Cu$_{3}$Ag (Pmmm); DFT-r2SCAN; mean imaginary part of the interband dielectric function from 800 to 2500 nm: 6.6
ScRh$_{6}$Sb$_{4}$ (P$\bar{6}$m2); DFT-r2SCAN; mean imaginary part of the interband dielectric function from 800 to 2500 nm: 25
Y$_{3}$Ni$_{2}$B$_{2}$N$_{3}$ (I4/mmm); DFT-r2SCAN; mean imaginary part of the interband dielectric function from 800 to 2500 nm: 11
Hf$_{2}$VRu$_{5}$B$_{2}$ (P4/mbm); DFT-r2SCAN; mean imaginary part of the interband dielectric function from 800 to 2500 nm: 17